Computed values

Q: What does PBE give for IGZO [Cm]?
A: The average electron effective mass is 0.20 m₀.
Measurements on InGaZnO4 (amorphous) find an electron mass of 0.34 m_e.

Task: estimate the TPSS result for a neutral Ta vacancy in C15 TaV2 [Fd-3m] (24-atom cell, Ta-rich) (remark: doubtful: it includes the strain energy of another functional's geometry).
Answer: E_form 6.02 eV